{"formula": "VCrGaC", "sg": "P3m1, No. 156", "case": "P3m1 configuration, 33% heteroatomic pairs", "xc": "MACE-MPA-0 (machine-learned potential)", "transverse wave speed cT in a polycrystalline solid [km/s]": 3.697, "Debye characteristic temperature from elastic data [K]": 541.4}